At the r²SCAN level, chalcopyrite AlAgS2 [I-42d, #122] shows a mean on site force constant (Ag) of 45 N/m, a mean on site force constant (Al) of 203 N/m and a mean on site force constant (S) of 156 N/m.
According to r²SCAN, SnNi4Zr [F-43m, #216] has a mean on site force constant (Zr) of 132 N/m, a mean on site force constant (Ni) of 140 N/m and a mean on site force constant (Sn) of 124 N/m.
At the r²SCAN+U level, MgV5O12 [P1] shows a mean on site force constant (Mg) of 134 N/m, a mean on site force constant (V) of 602 N/m and a mean on site force constant (O) of 237 N/m.
At the r²SCAN level, ScLiP2O7 [P2_1, #4] shows a mean on site force constant (Li) of 56 N/m, a mean on site force constant (Sc) of 280 N/m, a mean on site force constant (P) of 1030 N/m and a mean on site force constant (O) of 367 N/m.
According to r²SCAN, YLaO2Te [I4mm, #107] has a mean on site force constant (La) of 193 N/m, a mean on site force constant (Y) of 176 N/m, a mean on site force constant (O) of 154 N/m and a mean on site force constant (Te) of 58 N/m.
According to r²SCAN+U, MnVO5P [P-1, #2] has a mean on site force constant (Mn) of 152 N/m, a mean on site force constant (V) of 309 N/m, a mean on site force constant (P) of 976 N/m and a mean on site force constant (O) of 314 N/m.
At the r²SCAN level, KH2PO3S [Cm] shows a mean on site force constant (K) of 30 N/m, a mean on site force constant (H) of 182 N/m, a mean on site force constant (P) of 832 N/m, a mean on site force constant (O) of 396 N/m and a mean on site force constant (S) of 170 N/m.
At the r²SCAN+rVV10 level, AlGaZnTe4 [I-4, #82] shows a mean on site force constant (Zn) of 83 N/m, a mean on site force constant (Ga) of 127 N/m, a mean on site force constant (Al) of 137 N/m and a mean on site force constant (Te) of 114 N/m.